Simulation summary

Calculations on I4/mmm Ca4P2O(101) on R3c Ag3AsS3(11-20) with r2SCAN+rVV10 with HSE06 band edges yield a valence band offset ΔEv (positive if lower in Ag₃AsS₃) of 0.15 eV and a conduction band offset ΔEc (positive if lower in Ag₃AsS₃) of 0.41 eV.
With r2SCAN+rVV10 with HSE06 band edges, we obtain for Fm-3m CsF(100) on F-43m ZnS(110) a valence band offset ΔEv (positive if lower in ZnS) of -1.62 eV and a conduction band offset ΔEc (positive if lower in ZnS) of 2.32 eV.
With r2SCAN+rVV10 with HSE06 band edges, we obtain for La₂O₃ (110) [Ia3̄] on top of CdSiAs₂ (110) [I4̄2d] a valence band offset ΔEv (positive if lower in CdSiAs₂) of -2.68 eV and a conduction band offset ΔEc (positive if lower in CdSiAs₂) of 0.78 eV.
With r2SCAN+rVV10 with HSE06 band edges, we obtain for BaO₂ (110) [I4/mmm] on top of Ag₂ZnSiO₄ (010) [Pc] a valence band offset ΔEv (positive if lower in Ag₂ZnSiO₄) of 0.58 eV and a conduction band offset ΔEc (positive if lower in Ag₂ZnSiO₄) of 2.26 eV.